DFT results

At the MACE-MPA-0 (machine-learned potential) level, ordered PdGe0.5Si0.5 [Pmn2_1] shows a Voigt–Reuss–Hill shear modulus of 48.90 GPa, a Hill Young's modulus EH of 129.7 GPa, a Hill-averaged Poisson ratio of 0.326, a polycrystalline P-wave velocity of 4.755 km s⁻¹, a polycrystalline shear wave velocity of 2.415 km s⁻¹ and a Debye temperature from elastic constants of 323.0 K.

According to MACE-MPA-0 (machine-learned potential), ordered Cs0.5Na1.5O [C2/m] has a V/N of 21 A^3/atom.

According to SCAN, the point defect In_Co (6-fold site) in Co3O4 [I4_1/amd] (1-in-12 replacement) (remark: doubtful: a reported test of magnetic order or of stability may not show what is said of it) has a net μ_spin per cell of 10 Bohr magnetons.

At the r2SCAN level, the neutral point defect H_i in AgO [P4_2/mmc] (32-atom simulation cell) shows a N(E) within ~0.4 eV of EF of 0.445 states/eV per atom.